Calculations on monoclinic Zr2HfCa3Sb6 (Cm) with DFT-LDA (remark: doubtful: it includes the strain energy of another functional's geometry) yield an energy of mixing from CaZrSb2 and CaHfSb2 in the R3m structure of 0.031 meV/atom.